Computed values

* C6H6-precovered Mo(110) (1.7 C6H6 per nm²) with adsorbed CH3O, 1.75 nm² cell: r2SCAN+rVV10//rev-vdW-DF2 (remark: the same calculation in rev-vdW-DF2 missed its lab check on clean surfaces; the clean surface's cell may differ in width) adsorption energy penalty vs. the clean surface (positive = weaker binding) 0.14 eV
* TaBr5 adsorbed on Si-terminated TaSi2(10-12) precovered with 13.8 H per nm², 1.53 nm² cell: RPBE//rev-vdW-DF2 (remark: the same calculation in rev-vdW-DF2 missed its lab check on clean surfaces; it may split as it lands; an adsorbed state may be short-lived; the clean surface was searched harder than the layer; it binds differently on the clean surface) adsorption energy penalty vs. the clean surface (positive = weaker binding) 0.57 eV
* Al(CH3)2 adsorbed on the Al-terminated RuAl(100) surface pre-covered by 16.7 O nm⁻², 1.07 nm² cell: RPBE//rev-vdW-DF2 (remark: the same calculation in rev-vdW-DF2 missed its lab check on clean surfaces; the surface itself rearranges; the layer rearranges into a lower form than its reference; an adsorbed state may be short-lived; it binds differently on the clean surface) adsorption energy penalty vs. the clean surface (positive = weaker binding) -2.38 eV
* CH3CHOH adsorbed on Ru(0001) precovered with 3.1 Me-amd per nm², 1.59 nm² cell, Me-amd: N,N'-dimethylacetamidinate: RPBE//rev-vdW-DF2 (remark: the same calculation in rev-vdW-DF2 missed its lab check on clean surfaces; the clean surface's cell may differ in width) adsorption energy penalty vs. the clean surface (positive = weaker binding) 1.73 eV
* BH2 on Me-amd-precovered Rh(111) (2.5 Me-amd/nm²), 1.57 nm² cell, Me-amd: N,N'-dimethylacetamidinate: optB88-vdW//rev-vdW-DF2 (remark: the same calculation in rev-vdW-DF2 missed its lab check on clean surfaces; the clean surface's cell may differ in width) adsorption energy penalty vs. the clean surface (positive = weaker binding) -0.03 eV
* SiH3CH3 adsorbed on the Si-terminated Mo3Si(110) surface pre-covered by 7.4 Br nm⁻², 1.35 nm² cell: r2SCAN+rVV10//rev-vdW-DF2 (remark: the same calculation in rev-vdW-DF2 missed its lab check on clean surfaces; it binds differently on the clean surface) adsorption energy penalty vs. the clean surface (positive = weaker binding) 1.30 eV
* SiH2Cl2 coadsorbed with a pre-existing CH3 adlayer (10.3 per nm²) on Si-terminated C54-TiSi2(111), 1.36 nm² cell: rev-vdW-DF2 (remark: this method missed its lab check on clean surfaces; the surface itself rearranges; the layer rearranges into a lower form than its reference; an adsorbed state may be short-lived; the layer has a lower arrangement that the search missed; may include a further rebuilding of the surface; it binds differently on the clean surface) adsorption energy penalty vs. the clean surface (positive = weaker binding) 0.19 eV
* AlI3(ads) on (Al,Rh)-terminated RhAl(110) with I preadsorbed at 4.9 nm⁻², 1.01 nm² cell: rev-vdW-DF2 (remark: this method missed its lab check on clean surfaces; an adsorbed state may be short-lived; it may split as it lands; the clean surface was searched harder than the layer) adsorption energy penalty vs. the clean surface (positive = weaker binding) 2.43 eV
* Co(CO)3(NO) adsorbed on the CH3-precovered (4.4 nm⁻²), Al/Co-terminated CoAl(110) surface, 0.91 nm² cell: rev-vdW-DF2 (remark: this method missed its lab check on clean surfaces; the layer rearranges into a higher form than its reference, and a lower one may exist; an adsorbed state may be short-lived) adsorption energy penalty vs. the clean surface (positive = weaker binding) 0.44 eV
* SiH2I adsorbed on silicon-terminated NbSi2(10-12) after deposition of 13.7 at./nm² of silicon, 1.53 nm² cell: r2SCAN+rVV10//rev-vdW-DF2 (remark: the same calculation in rev-vdW-DF2 missed its lab check on clean surfaces; a bond is so stretched that an adsorbate may be little more than its pieces; the layer has a lower arrangement that the search missed; the clean surface was searched harder than the layer) adsorption energy penalty vs. the clean surface (positive = weaker binding) 0.38 eV
* Ir(C2H4)2Cp adsorbed on Ir(111) precovered with 3.7 NH per nm², 1.61 nm² cell: RPBE//rev-vdW-DF2 (remark: the same calculation in rev-vdW-DF2 missed its lab check on clean surfaces; the layer has a lower arrangement that the search missed; the search may have missed a lower arrangement of the layer; it binds differently on the clean surface) adsorption energy penalty vs. the clean surface (positive = weaker binding) -0.24 eV
* MoCl4 on tetragonal MoSi2(112), Si-terminated, precovered with N(CH3)2 (4.0 nm⁻²), 1.24 nm² cell: RPBE//rev-vdW-DF2 (remark: the same calculation in rev-vdW-DF2 missed its lab check on clean surfaces; the surface itself rearranges; a bond is so stretched that an adsorbate may be little more than its pieces; the layer rearranges into a higher form than its reference, and a lower one may exist; an adsorbed state may be short-lived; it may split as it lands) adsorption energy penalty vs. the clean surface (positive = weaker binding) 4.01 eV